When a surface Hf atom (bonded to 6 O, and to N of the adsorbate; 3.3 Å below the adsorbate-free surface's top heavy atom) beside intact adsorbed N2O on amorphous HfO2 bearing 6.7 OH groups per square nanometer (adsorbed at an areal density of 0.84/nm²) is calculated with HSE06 ΔSCF on r²SCAN+rVV10 geometries (remark: its lab check passed, but had no case like this; one small patch, and a learned potential made the glass; its calibration, in a metal, may not carry over; less sure for a transition metal in a compound), the core-level Hf 4f7/2 binding energy (from the vacuum level of the adsorbate-free surface, calibrated to one measured line) is 20.85 eV.